Computed values

1. cubic aluminium (#225), randomly placed Zr atoms on Al sites, c = 5.8/100 per lattice site: PBEsol shortest Zr–Zr distance 2.91 angstrom, closest Zr···Al contact 2.77 angstrom, shortest Al–Al distance 2.73 angstrom
2. cubic metallic rhodium (#225), randomly placed Zr atoms on Rh sites, c = 2.9/100 per lattice site: PBEsol shortest Zr–Zr distance 2.94 angstrom, closest Zr···Rh contact 2.60 angstrom, shortest Rh–Rh distance 2.59 angstrom